{"compound": "triclinic H3CdSBr3", "space_group": "P1", "method": "rev-vdW-DF2", "formation energy from the elements [eV/atom]": -0.6}
{"compound": "AlB2-type TaB2", "space_group": "P6/mmm", "method": "PBEsol", "formation energy from the elements [eV/atom]": -0.7, "lab value": "formation enthalpy = -209.3 kJ/mol (hexagonal)"}
{"compound": "orthorhombic Ni3RuGe2Si2", "space_group": "Amm2", "method": "MS2", "remark": "doubtful: it includes the strain energy of another functional's geometry", "formation energy from the elements [eV/atom]": -0.3}
{"compound": "tetragonal ordered PbS0.2Se0.8", "space_group": "I4/m", "method": "PBEsol", "formation energy from the elements [eV/atom]": -0.5}
{"compound": "tetragonal In2AuPt11Sc2", "space_group": "I4/mmm", "method": "PET-OMat-S (machine-learned potential)", "formation energy from the elements [eV/atom]": -0.7}
{"compound": "cubic AsS2", "space_group": "Pa-3", "method": "rev-vdW-DF2", "formation energy from the elements [eV/atom]": 0.1}
{"compound": "AuS2Cl", "space_group": "C2221", "method": "r²SCAN+D3(BJ)", "formation energy from the elements [eV/atom]": -0.2}
{"compound": "rhombohedral Ag3AsS3Te", "space_group": "R3m", "method": "PBEsol", "formation energy from the elements [eV/atom]": 0.1}
{"compound": "Zr3Pd4Sb2As2", "space_group": "I-42m", "method": "AM05", "remark": "doubtful: it includes the strain energy of another functional's geometry", "formation energy from the elements [eV/atom]": -0.7}
{"compound": "monoclinic V4GaIn3O16", "space_group": "C2", "method": "MS2", "remark": "doubtful: it includes the strain energy of another functional's geometry", "formation energy from the elements [eV/atom]": -2.2}
{"compound": "cubic Al4ZrNb", "space_group": "F-43m", "method": "PET-OMAD-S (machine-learned potential)", "formation energy from the elements [eV/atom]": -0.4}
{"compound": "orthorhombic Hf4CO", "space_group": "Cmmm", "method": "LDA", "remark": "doubtful: it includes the strain energy of another functional's geometry", "formation energy from the elements [eV/atom]": -1.4}
{"compound": "orthorhombic In2Pb2O5", "space_group": "Immm", "method": "SevenNet-l3i5 (machine-learned potential)", "formation energy from the elements [eV/atom]": -1.0}
{"compound": "tetragonal ordered In0.8Ga0.2P", "space_group": "I-4", "method": "LDA", "formation energy from the elements [eV/atom]": -0.3}
{"compound": "monoclinic BiIn2LaTe4", "space_group": "P2/m", "method": "PET-OMat-S (machine-learned potential)", "formation energy from the elements [eV/atom]": -0.7}
{"compound": "trigonal Zn2Rh3As", "space_group": "P-3m1", "method": "r²SCAN", "formation energy from the elements [eV/atom]": -0.4}